Simulation summary

Within HSE06, interstitial oxygen near the 4H-SiC(1-100)/SiO2 interface (depth of 0.1 Å in amorphous SiO2 from interface 2, 3 Si neighbor(s) in charge state +2, 2 Si neighbor(s) in charge state -2) (remark: one site in one model; one charge is only metastable; its rebonding leaves an atom further out short of a bond; this method missed its lab check) is found to have a transition level above valence band of 4H-SiC (0/-1) of 3.42 eV, a transition level below conduction band of 4H-SiC (0/-1) of -0.28 eV, a transition level above valence band of amorphous SiO2 (0/-1) of 5.91 eV and a transition level below conduction band of amorphous SiO2 (0/-1) of 1.56 eV.